When a random solid solution of Mo0.875Cr0.125Te2 (P63/mmc) is calculated with r2SCAN+rVV10, the mean absolute spin magnetic moment within Cr atomic spheres is 2.50 μB and the mean absolute spin magnetic moment within Mo atomic spheres is 0.12 μB.
We ran r2SCAN on the (010) surface of BaAl4S7 (Pmn21) (outermost layer Ba (out of BaS3), subsurface 3 S (out of BaS3) and 2 Al, from the bulk band edges) and found that its electron affinity is 0.91 eV.
When a carbon interstitial in β-Ga2O3 is calculated with r2SCAN with HSE06 band edges (remark: further charges may be stable), the zero-phonon transition energy for hole capture by the q = 0 defect is 2.86 eV, the reorganization energy for hole capture by the q = 0 defect is 1.10 eV, the mean energy of the phonons coupled to hole capture by a centre of charge 0 is 91 meV, the lower limit on the Huang–Rhys factor for hole capture by a center of charge 0 is 12.1, the classical NMP hole-capture barrier (initial charge state 0) is 0.70 eV and the emission peak energy for radiative hole capture in charge state 0 is 1.75 eV.
When the (010) surface of MgZn2S3 (Cmc21) (outermost layer MgZn2S3, subsurface MgZn2S3) is calculated with r2SCAN, the E_surf is 0.54 J/m².